We ran DFT-HSE06 on a (100) film of IrZn8 (about 8 Å thick ({110} on the underlying cubic axes), with Ag for the outermost Zn) and found that its theoretical VBM–CBM gap is 0.0 eV.
We ran DFT-HSE06 on the (100) surface of Ca2NbN3 [C2/c] (9.2 Å film) and found that its theoretical VBM–CBM gap is 2.6 eV.
We ran r2SCAN+D3(BJ) on As1 Ca1 P1 Pd2 [I4mm, No. 107] and found that its theoretical VBM–CBM gap is 0.0 eV.
When Cd5 Hg1 S5 Se1 [Pm, No. 6] is calculated with DFT-HSE06, the theoretical VBM–CBM gap is 1.3 eV.
We ran DFT-PBEsol on Cs5AgBr4 [I4/mmm] and found that its theoretical VBM–CBM gap is 1.5 eV.
When a (11-20) film of PdSnSe2 (about 8 Å thick (on the ordered crystal's own axes), with Pb for the outermost Sn) is calculated with mBEEF, the theoretical VBM–CBM gap is 0.0 eV.
When a (1 0 0)-oriented Rh2 Zr1 surface [Pnma, No. 62] (slab thickness = 8.3 Å) is calculated with HSEsol, the theoretical VBM–CBM gap is 0.0 eV.
When a (100)-oriented film of In1 Pt1 Rh1 Sc1 (around 11 Å in thickness) is calculated with DFT-HSE06, the theoretical VBM–CBM gap is 0.0 eV.
We ran SOGGA on a (101̄1)-oriented Cu3 Ir2 surface [R3̄m, No. 166] (slab thickness = 6.9 Å) and found that its theoretical VBM–CBM gap is 0.0 eV.
We ran DFT-HSE06 on Sb1 Ta5 [P2/m, No. 10] and found that its theoretical VBM–CBM gap is 0.0 eV.
When a (101̄1)-oriented film of Mo1 Ta6 (approx. thickness: 8 Å, orientation: {653} (parent cubic basis)) is calculated with HSE12s, the theoretical VBM–CBM gap is 0.0 eV.
When Cd4 Hg1 S2 Se3 [Cm, No. 8] is calculated with DFT-HSE06, the theoretical VBM–CBM gap is 1.3 eV.